Simulation summary

Ir3RhAl6 in P3m1, neutral V(Al) center (site 1 of 6), 30-atom cell by OFR2 → density of electronic states g(E) within roughly 0.4 eV on either side of the Fermi level 0.441 states/eV per atom
BaCaMgAu2 in I-4m2, Cd substituting for Mg, 1 in 5 by r2SCAN → density of electronic states g(E) within roughly 0.4 eV on either side of the Fermi level 0.593 states/eV per atom